Cs5AuSeI2 [P4/nmm] by HSE06 → computed Eg^dir 2.34 eV